Zr<sub>3</sub>Cu<sub>4</sub>Ga<sub>4</sub> intermetallic (Immm) by DFT-r2SCAN => mass density 7.72 g/cm3, energy above the convex hull of competing phases -10 meV per atom, cohesive energy E<sub>c</sub> 4.48 eV atom⁻¹, total DOS at the Fermi energy 0.31 per eV per atom
tungsten boride W<sub>3</sub>B<sub>2</sub> (Fddd) by DFT-r2SCAN => net magnetization 0.00 μB/atom
potassium thulium bromide KTmBr<sub>4</sub> (C2/c), (110) slab by r²SCAN+rVV10 => surface energy γ 0.09 J/m2
Ta<sub>4</sub>Nb<sub>3</sub> intermetallic (R-3m), (11-20) slab by DFT-r2SCAN => surface energy γ 2.41 J/m2
Ge<sub>2</sub>Te<sub>2</sub>Se (Cmc2<sub>1</sub>) by r²SCAN+rVV10 => heat of formation -0.05 eV atom⁻¹
hafnium manganese phosphide Hf<sub>2</sub>Mn<sub>12</sub>P<sub>7</sub> (P-6) by DFT-r2SCAN (remark: the magnetic order is undecided) => largest atomic magnetic moment 3.49 μB, J<sub>s</sub> 0.00 T, absolute spin polarisation at the Fermi level 0.00 %, magnetic energy difference ΔE = E<sub>other</sub> − E<sub>FM</sub> (lowest-energy other order) -36 meV per magnetic atom
Ag<sub>4</sub>GaIr<sub>3</sub>S<sub>8</sub>O<sub>32</sub> (C2/m) by DFT-HSE06 => net magnetization 0.00 μB/atom
Si64C (Cmm2), no spin by DFT-r2SCAN => calculated energy band gap 0.06 eV
cerium nickel aluminum silicide Ce<sub>2</sub>Ni<sub>4</sub>AlSi<sub>3</sub> (P-4m2) by DFT-r2SCAN => largest atomic magnetic moment 0.45 μB, J<sub>s</sub> 0.00 T, absolute spin polarisation at the Fermi level 0.00 %, magnetic energy difference ΔE = E<sub>other</sub> − E<sub>FM</sub> (lowest-energy other order) -4 meV per magnetic atom
calcium nickel germanide Ca<sub>2</sub>Ni<sub>3</sub>Ge<sub>2</sub> (Pmma) by DFT-r2SCAN => bulk elastic modulus 84 GPa
Ba6Ga7O16 (I-43d) by DFT-r2SCAN => V/N 19.1 Å^3/atom
Ti3Sn2 (P4/mbm), no spin by DFT-r2SCAN => mass density 6.53 g/cm3, cohesive energy E<sub>c</sub> 4.38 eV atom⁻¹, total DOS at the Fermi energy 0.877 per eV per atom